Simulation summary

| compound | symmetry | functional | energy of formation [eV per atom] |
|---|---|---|---|
| Ta2OsB2 | P4/mnc, tetragonal | r²SCAN | -0.71 |
| Pb4Hf3TeO13 | R3m, rhombohedral | r²SCAN | -2.36 |
| Mn6Ni16Si7 | Fm-3m, cubic | r²SCAN | -0.52 |
| La3PbN | Pm-3m, cubic | r²SCAN+rVV10 | -1.13 |
| YRuGa3 | Pm-3m, cubic | r²SCAN | -0.63 |
| Hf4CuGe4 | Pnma | r²SCAN | -0.58 |
| Fe3Al2Si3 | P-1, triclinic | GGA-PBEsol | -0.56 |
| Ba16Co15FeO48 | P1, triclinic | r²SCAN+U | -1.97 |